{"formula": "F-Si(100)(2×1) with one Si-F bond on each dimer atom", "case": "recoil ejection of F from the surface, kick 50° from the outward normal at a random open azimuth to the F atom, which has 1 F-Si bond to the surface and is outermost, 1.18 nm² cell at 0 K", "xc": "PBEsol on r2SCAN geometries", "remark": "the same calculation in r2SCAN missed its lab check on differences between elements' cohesive energies", "single-point removal energy of neutral F with no geometry optimization [eV]": 6.09}
{"formula": "monoclinic LaPt₂Ge₂", "sg": "P2₁/c", "case": "r2SCAN-relaxed structure, b < c < a", "xc": "hybrid DFT (HSE06)", "ρ0λ from the directionally averaged conductivity in the constant-mean-free-path approximation [×10⁻¹⁶ Ω m²]": 21.4}
{"formula": "α-cristobalite SiO2(101) with 4.9 single silanols per nm²", "case": "etch step (*NH)2(*O)SiF + HF(g) → (*NH)2SiF2 + *OH (HF breaking the Si-O back bond; NH in place of two of the site's O neighbours), 1.63 nm² cell", "xc": "transition-state theory on HSE06-D3(BJ)//r2SCAN+rVV10 with a CCSD(T) cluster correction", "remark": "r2SCAN+rVV10 missed its lab check on barriers", "log10 of the reaction rate per free site in s⁻¹ from the gas phase at 1 Torr and 25 °C": -20.1, "log10 of the reaction rate per free site in s⁻¹ from the gas phase at 1 Torr and 250 °C": -10.5, "log10 of the reaction rate per free site in s⁻¹ from the gas phase at 1 Torr and 600 °C": -5.4, "common logarithm of the rate coefficient in s⁻¹ for crossing the barrier from the adsorbed state at 25 °C": -19.8, "common logarithm of the rate coefficient in s⁻¹ for crossing the barrier from the adsorbed state at 250 °C": -6.2, "common logarithm of the rate coefficient in s⁻¹ for crossing the barrier from the adsorbed state at 600 °C": 1.0}
{"formula": "gas-phase dissociative ionization e⁻ + n-C6H14 → CH3CH2CHCH2CH2CH3 + H⁺ + 2 e⁻", "case": "parent molecule: hexane", "xc": "r2SCAN-D4//ωB97X-D3(BJ)", "thermochemical onset at 0 K [eV]": 17.53}
{"formula": "NiSi₂", "sg": "Fm3̄m", "case": "Ga substituting for Si", "xc": "DFT-PBEsol", "remark": "not checked against measurements", "change in defect formation energy at -1.5% volumetric strain under hydrostatic deformation [meV]": 16, "change in defect formation energy at +1.5% volumetric strain under hydrostatic deformation [meV]": -16, "ΔEf at -2% biaxial strain in the (001) plane [meV]": 23, "ΔEf at +2% biaxial strain in the (001) plane [meV]": 12, "ΔEf at -1% strain under uniaxial stress along [100] [meV]": 5, "ΔEf at +1% strain under uniaxial stress along [100] [meV]": 1}
{"formula": "Ru", "sg": "P63/mmc", "case": "kink in the close-packed steps (A and B in turn) on the (0001) surface, unreconstructed, from the vicinal (-1 4 -3 25) surface with kinks 9.4 Å apart and terraces 8.3 Å wide, mean of the A and B steps, mean over the Ru atoms with 10 neighbours within 3.15 Å", "xc": "DFT-PBEsol", "atomic shift from the bulk-truncated position perpendicular to the vicinal plane (positive toward the vacuum) [angstrom]": 0.01, "average bond length change relative to bulk [%]": -0.3, "centroid of the occupied d-projected DOS with respect to EF [eV]": -2.89}
{"formula": "a-In–Ga–Zn–O with cation ratio In:Ga:Zn = 1:3:6", "case": "In atom (neighbours O at 2.04, 2.09, 2.18, 2.18 and 2.42 Å; nearest metal Ga at 3.04 Å; 5.27 Å from the defect) at an O vacancy holding one H (charge 0; as H on metal; the missing O was bonded to 2 In, 1 Ga and 1 Zn; nearest metals In at 1.9 Å, Zn at 2.0 Å, Ga at 2.6 Å, In at 2.6 Å and Zn at 3.0 Å)", "xc": "DFT (r2SCAN)", "remark": "a learned potential made the glass; this form is never the stable one in HSE06", "local s spin magnetization inside the PAW sphere [electrons]": 0.005, "p component of the local spin magnetization in the PAW sphere [electrons]": 0.005, "spin-up minus spin-down d occupation in the atom's PAW sphere [electrons]": 0.007}
{"formula": "V(NH₂)₄(g) dissociating to V(NH₂)₃(g) and NH₂(g)", "xc": "r2SCAN-D4//ωB97X-D3(BJ)", "remark": "not checked against measurements", "BDE(0 K) [eV]": 3.41}
{"formula": "model 3 of the SiO₂/Si(001) interface", "case": "Si atom (bonded to 4 Si at 2.34 to 2.37 Å; 3.9 Å from the defect's centre; 8.8 Å into the Si from the interface) at a Si vacancy (charge 0; 8.8 Å into the Si from the interface) in a stack", "xc": "r2SCAN ΔSCF on HSE06 geometries", "remark": "atoms' shifts narrowly missed their lab check; one small model of the interface; the frozen core made Si's shifts 12% too large in test molecules", "Si 2p core-level binding-energy shift ΔEB from the average peak position inside the pristine silicon [eV]": -0.10}
{"formula": "the gas-phase dissociative ionization e⁻ + WF5(SH) → WF4(SH)⁺ + F + 2 e⁻", "xc": "r2SCAN-D4//ωB97X-D3(BJ)", "remark": "not checked against measurements", "thermochemical onset at 0 K [eV]": 13.07}
{"formula": "wurtzite AlN with Zn on 16.7% of the cation sites and Hf on 16.7% of the cation sites", "case": "(0001) film at -3% biaxial strain, one quasi-random Al32Zn8Hf8N48 cell", "xc": "r2SCAN+rVV10", "mean basal-plane Born effective charge of N (⊥ c) [e]": -2.66, "average Born effective charge of N along the c axis [e]": -2.80}
{"formula": "LaPdO₃", "sg": "Pnma", "case": "r2SCAN-relaxed structure, c < a < b", "xc": "hybrid DFT (HSE06)", "Fermi velocity averaged over the Fermi surface [×10⁵ m/s]": 6.51}
{"formula": "the aqueous cleavage of the P-O bond of PO(OH)2-OSi(OH)3 (a cluster model of phosphosilicate glass) by acid hydrolysis with H3O⁺", "case": "3 further explicit waters, etchant at 1 mol/L, associative path", "xc": "ωB97M-V/SMD//B3LYP-D4", "remark": "this method missed its lab check; the change with temperature is unreliable; probably too high, as the hydronium must stay beside the bond", "Gibbs free energy barrier at 80 °C (largest rise from the reactants or any preceding minimum) [kJ/mol]": 135.9, "log10 of the Eyring rate constant per bond (s⁻¹) at 80 °C and 1 M etchant": -7.2, "Gibbs free energy barrier at 160 °C (largest rise from the reactants or any preceding minimum) [kJ/mol]": 154.1, "log10 of the Eyring rate constant per bond (s⁻¹) at 160 °C and 1 M etchant": -5.6}
{"formula": "defect complex of an oxygen vacancy and an added hydrogen atom near the a-Al₂O₃/a-InGaZn₄O₇ heterointerface", "case": "within non-crystalline Al₂O₃, 0.7 Å from interface no. 1", "xc": "TASK", "remark": "one site in one model; shallow levels aren't counted; the passivant doesn't stay bonded at the defect; includes a wider rearrangement of the stack; its depth differs with its charge", "stable charge state at the VBM of amorphous InGaZn₄O₇ [e]": 3, "most stable charge state when EF lies at the CBM of a-InGaZn₄O₇ [e]": 1}
{"formula": "one Zn adatom on free-standing monolayer h-BN with a four-atom hole (one N and its three neighbours) whose 6 rim atoms are replaced by O", "xc": "rev-vdW-DF2 on r2SCAN+rVV10 geometries", "remark": "not checked against measurements", "energy barrier for passing through the monolayer from the landing site [eV]": 1.44}
{"formula": "RhSi", "sg": "Pnma", "case": "V_Rh–V_Si complex", "xc": "DFT (r2SCAN)", "remark": "this method missed its lab check on diffusion in compounds; a lower path may exist", "Ea of diffusion along [001], formation energy included, stoichiometric material at 300 °C [eV]": 5.55}